DFT results

rev-vdW-DF2 run on CO-precovered (3.0 nm⁻²), Si-terminated Mo3Si(110) with adsorbed Si2H6, surface cell area 1.35 nm² (remark: an adsorbate has partly split) finished: minimum adsorbate–surface Si–Mo distance = 2.56 Å, shortest Si_ads–Si_surf distance = 2.46 Å, minimum adsorbate–surface H–Mo distance = 1.84 Å, minimum adsorbate–surface H–Si distance = 1.75 Å, longest Si-H bond length in the adsorbate = 1.67 Å, Si–Si bond distance in the adsorbate = 2.79 Å